Calculated properties

With DFT-r2SCAN, we obtain for Sc2IrCu (P4/mmm) a width of hyperbolic range of 0.00 eV and a mean interband ε2 from 800 to 2500 nm of 27.
Calculations on Ag6 La5 Sr1 (Cmmm) with DFT-r2SCAN yield a width of hyperbolic range of 0.00 eV and a mean interband ε2 from 800 to 2500 nm of 24.
With DFT-r2SCAN, we obtain for Ga2 Rh9 W1 (P4/mmm) a width of hyperbolic range of 0.00 eV and a mean interband ε2 from 800 to 2500 nm of 57.
With DFT-r2SCAN, we obtain for Au4 Ge1 La1 (Cmcm) a width of hyperbolic range of 0.00 eV and a mean interband ε2 from 800 to 2500 nm of 44.